DFT results

## Zr2CrIr2CuAl2 (space group No. 115)
DFT-r2SCAN results
L* value: 74
CIELAB a* (+ red, − green): 0.00
b* value: 2
metric chroma C*ab: 2

## RbErSeS (space group R3m)
r²SCAN+rVV10 results
remark: 4f levels left out
computed electronic band gap: 2.35 eV

## DyAu3Al7 (space group No. 167)
DFT-r2SCAN results
reflectance at 450 nm: 58 %
reflectance at 550 nm: 58 %
reflectance at 633 nm: 59 %
reflectance at 650 nm: 58 %

## Ce2CdN2Se2 (space group No. 137)
DFT-HSE06 results
computed electronic band gap: 1.91 eV

## Mg(NH3)(H5BN)2 (space group P21/c)
r²SCAN+rVV10 shifted to the HSE06 gap results
photon energy hν at the 1 per micron onset of direct absorption: 6.73 eV
computed blueshift of the absorption onset from the bandgap: 0.14 eV
photon energy hν at the 10 per micron onset of direct absorption: 7.66 eV
coefficient of direct absorption for 589 nm light: 0.00 per μm
theoretical maximum power conversion efficiency of a 0.5 μm thick solar cell from direct absorption: 0.0 %

## V3SeBr7 (space group Cm)
r²SCAN+U+rVV10 results
computed electronic band gap: 0.91 eV

## TaVAl (space group No. 74)
DFT-r2SCAN results
ρλ along the worst axis: 21.8 ×10⁻¹⁶ Ω m²

## ScNiRhGe3 (space group No. 139)
DFT-r2SCAN results
interband imaginary permittivity ε″ at 0.5 eV: 54
interband imaginary permittivity ε″ at 0.75 eV: 40
interband imaginary permittivity ε″ at 1 eV: 30
interband imaginary permittivity ε″ at 1.25 eV: 26
interband imaginary permittivity ε″ at 1.5 eV: 29
interband imaginary permittivity ε″ at 2 eV: 20

## Ni4Pt (space group I4/m)
DFT-r2SCAN results
elastic constant C16: -33.2 GPa

## MnP2O7 (space group P63/m)
r²SCAN+U results
volume: 12.2 Å^3/atom

## Cu2NiSe3 (space group Cc)
DFT-r2SCAN results
net magnetic moment μ: 0.00 Bohr magnetons per atom

## K2Se3 (space group Cmc21)
GW (G0W0@r²SCAN) results
computed Eg^dir: 2.08 eV
spectral weight of the quasiparticle peak at the VBM: 0.73
QP weight at the CBM: 0.76
computed electronic band gap Eg with SOC included: 1.99 eV
computed minimum direct band gap with spin-orbit coupling: 2.06 eV

## SrMg5Sn3 (space group Cmcm)
DFT-r2SCAN results
Sr-4d N(EF) per eV per Sr atom: 0.055
Sn-5s N(EF) per eV per Sn atom: 0.003
Sn-5p N(EF) per eV per Sn atom: 0.15

## Sc3Mg2Al (space group No. 164)
DFT-r2SCAN results
volume: 21.6 Å^3/atom

## LaIr12B6 (space group No. 166)
DFT-r2SCAN results
interband imaginary permittivity ε″ at 3 eV: 19
interband imaginary permittivity ε″ at 5 eV: 9.3

## Cs2AlTe3O12 (space group R-3m)
DFT-r2SCAN results
mean Bader atomic volume of cesium: 32.4 Å3
mean Bader atomic volume of aluminum: 3.2 Å3
mean Bader atomic volume of tellurium: 8.4 Å3
mean Bader atomic volume of oxygen: 13.6 Å3

## RbGa3(SeO3)2F6 (space group P63mc)
DFT-r2SCAN results
modulus of rigidity (G): 25.7 GPa
Young's modulus E: 63.5 GPa
Poisson's ratio: 0.23
volumetric mass density: 4.20 g/cm³
inverse volume compressibility: 33.6 GPa
elastic anisotropy index Aᵁ: 2.3

## Sr2MnS2F2 (space group No. 115)
DFT-r2SCAN results
in-plane (ab) electron effective mass: 0.84 m_e
conduction-band effective mass along c: 7.7 m_e

## hedyphane (Ca2Pb3(AsO4)3Cl)
DFT-r2SCAN results
computed electronic band gap: 4.00 eV

## C20H22N2O (space group P1)
r²SCAN+rVV10 results
mean Bader atomic volume of carbon: 10.3 Å3
mean Bader atomic volume of hydrogen: 6.6 Å3
mean Bader atomic volume of oxygen: 17.7 Å3
mean Bader atomic volume of nitrogen: 12.0 Å3

## Ac2CrO6 (space group No. 15)
DFT-r2SCAN results
E_form: -3.04 eV atom⁻¹

## Sc5MgCo4 (space group No. 123)
DFT-r2SCAN results
Sc-3d N(EF) per eV per Sc atom: 0.32
Co-3d N(EF) per eV per Co atom: 0.15

## K3Ag2CeBr9 (space group No. 164)
r²SCAN+rVV10 shifted to the HSE06 gap results
refractive index at 589 nm (E ⊥ c): 1.53
real part of the refractive index for E ∥ c at 589 nm: 1.57

## ScMg6Ag (space group No. 187)
DFT-r2SCAN results
nearest-neighbour Mg–Ag distance: 3.09 Å
nearest-neighbour Sc–Mg distance: 3.09 Å